DFT results

compound	system	functional	remark	⟨Z*⟩ of Sr [e]	⟨Z*⟩ of Hf [e]	⟨Z*⟩ of Mo [e]	⟨Z*⟩ of O [e]
strontium and molybdenum co-doped tetragonal-phase HfO2 (P42/nmc), at 3.12% and 3.12% of cation sites, respectively	stress-free, one quasi-random Hf30SrMoO64 cell	r2SCAN+rVV10	the tetragonal cell is distorted, and is tetragonal only on average; the cell is held, and may deform if free	2.58	5.26	5.66	-2.60